Computed values

diffusion of the pair of substitutional Ru and a vacancy on Ti sites along the (011) twin boundary in C54 TiSi2 (with a the shortest axis and c the longest) was studied in r²SCAN (remark: not checked against measurements), where its segregation energy relative to the same defect in bulk TiSi₂ (negative = favourable) equals -0.39 eV. Within r²SCAN, diffusion of the pair of substitutional Cl and a vacancy on Si sites along the coherent interface of C54 TiSi2(001) with O-terminated α-quartz SiO2(0001) (matched at 1:1 surface cells, rotated by 0.1°, SiO2 strained by -2.9% and -3.4%, with a the shortest axis and c the longest) (remark: this method missed its lab check; an idealized interface) is found to have a segregation energy relative to the same defect in bulk TiSi₂ (negative = favourable) of -3.75 eV. diffusion of the interstitial C along the coincidence interface of C54 TiSi2(001) with Si-terminated 3C-SiC(111) (surface cells 3:7, twist θ = 10.7°, ε(SiC) = 1.6% and 1%, a < b < c) was studied in r²SCAN (remark: this method missed its lab check; an idealized interface), where its segregation energy relative to the same defect in bulk TiSi₂ (negative = favourable) equals -1.90 eV. diffusion of the interstitial H along the coincidence interface of C54 TiSi2(001) with Ta-terminated WC-type TaN(0001) (surface cells 7:19, twist θ = 4.2°, ε(TaN) = -1.2% and -1.8%, a < b < c) was studied in r²SCAN (remark: this method missed its lab check; an idealized interface; the host has moments that may be an artifact; not relaxed in its magnetic state), where its segregation energy relative to the same defect in bulk TiSi₂ (negative = favourable) equals -0.68 eV.